formula & case & theory & remark & result \\
\hline
H-Si(110) surface with each top Si atom singly terminated & etch step (*Si)(*SiH)SiCl2 + HCl(g) → (*SiH)SiCl3 + *SiH (HCl breaking the Si-Si back bond; once the site has reacted with 1 HCl), cell area 1.25 nm² & HSE06-D3(BJ)//r²SCAN+rVV10 & r2SCAN+rVV10 missed its lab check on barriers & activation barrier (from the adsorbed state) 1.78 eV; transition-state energy (relative to the separated reactants) 1.52 eV; reverse barrier 3.30 eV \\
NH2-covered α-cristobalite SiO2(101) (coverage 4.9 nm⁻²) & reaction NH2* + aniline → NHPh* + NH3 (surface group's replacement), cell area 1.63 nm² & HSE06-D3(BJ)//r²SCAN+rVV10 & not checked against measurements; the surface is metastable, as it has a lower form & activation barrier (from the adsorbed state) 1.58 eV; transition-state energy (relative to the separated reactants) 0.80 eV; reverse barrier (from the adsorbed products) 1.57 eV; overall barrier (largest rise from any state to a later one, desorption included) 1.58 eV \\
Si0.5Ge0.5(100) 2×1 with a single H bonded to each dimer atom & etch step H2O2(g) → H2O (near the surface, with no covalent bond to it) + O (on its neighbour Si and the site's own Ge), with the surface's Si-Ge (the named bond) parted (the first reaction of H2O2 near the Ge-Si dimer bond of (*Ge)2(*SiH)GeH), 1.22 nm² supercell & HSE06-D3(BJ)//r²SCAN+rVV10 & r2SCAN+rVV10 missed its lab check on barriers; another bond may react more easily; one random arrangement of the alloy & activation barrier (from the adsorbed state) 1.08 eV; transition-state energy (relative to the separated reactants) 0.86 eV; reverse barrier 5.48 eV; overall barrier (largest rise from any state to a later one) 1.08 eV \\
β-Si3N4(0001) with a mixed termination of 6.0 NH2 nm⁻² and 6.0 NH nm⁻² & etch step (*N)2(*NH)SiH + HF(g) → (*N)2(*NH)SiF + H2(g) (HF replacing H), cell area 1.50 nm² & RPBE//r²SCAN+rVV10 & r2SCAN+rVV10 missed its lab check on barriers & activation barrier (from the adsorbed state) 1.58 eV; transition-state energy (relative to the separated reactants) 1.33 eV; reverse barrier (from the adsorbed products) 2.59 eV \\